According to SevenNet-l3i5 (machine-learned potential), Hg₂OTe in I4̄2d, #122 (remark: doubtful: it relaxed to a cell whose proportions differ from the given one's by over 8%; without LO-TO splitting) has a maximum zone-center phonon frequency (no LO-TO splitting) of 353 cm^-1.
At the PET-MAD-S 1.6 (machine-learned potential) level, Sc₂Ru₃Al in Cmmm, #65 shows a mean atomic volume of 15.4 A^3/atom.